DFT results

We ran PBEsol on Al1 Ga1 N5 Sc2 Y1 in Cm and found that its ΔHf is -1.40 eV per atom.